{"compound": "orthorhombic GeVTe4", "space_group": "Cmc2_1", "method": "r2SCAN+rVV10", "formation energy [eV per atom]": -0.2}
{"compound": "tetragonal vanadium chromium boride (VCr2B2)", "space_group": "P4/mbm", "method": "r2SCAN", "450 nm reflectance [%]": 54, "550 nm reflectance [%]": 55, "633 nm reflectance [%]": 57, "650 nm reflectance [%]": 57}
{"compound": "tetragonal lithium calcium platinum germanide (LiCa2Pt4Ge3)", "space_group": "P-4m2", "method": "r2SCAN", "N(E_F) [per eV per atom]": 0.51}
{"compound": "tetragonal Y-Pt-Ga-Sn compound Y2Pt4GaSn3", "space_group": "P-4m2", "method": "r2SCAN", "partial DOS of Y 4d states at E_F per eV and Y atom": 0.75, "partial DOS of Pt 5d states at E_F per eV and Pt atom": 0.32, "partial DOS of Ga 4s states at E_F per eV and Ga atom": 0.035, "partial DOS of Ga 4p states at E_F per eV and Ga atom": 0.33, "partial DOS of Sn 5s states at E_F per eV and Sn atom": 0.030, "partial DOS of Sn 5p states at E_F per eV and Sn atom": 0.36}